First-principles data

r2SCAN predicts that CrRh5Cu2 (I4/mmm) has a reflectance (450 nm) of 70 %, a reflectance (550 nm) of 72 %, a reflectance (633 nm) of 74 % and a reflectance (650 nm) of 74 %.
r2SCAN predicts that Cu1 Ga6 Ni5 (Cmmm) has a reflectance (450 nm) of 45 %, a reflectance (550 nm) of 50 %, a reflectance (633 nm) of 45 % and a reflectance (650 nm) of 43 %.
r2SCAN gives Al3 Ni2 Y5 (Cmcm) a reflectance (450 nm) of 46 %, a reflectance (550 nm) of 52 %, a reflectance (633 nm) of 52 % and a reflectance (650 nm) of 53 %.
r2SCAN gives rock-salt NdS a reflectance (450 nm) of 35 %, a reflectance (550 nm) of 79 %, a reflectance (633 nm) of 88 % and a reflectance (650 nm) of 89 %.